DFT results

Formula, Space group, Functional, Conduction-band effective mass [m_e]
Ca2ScNbO6, Fm-3m, GGA-PBEsol, 0.56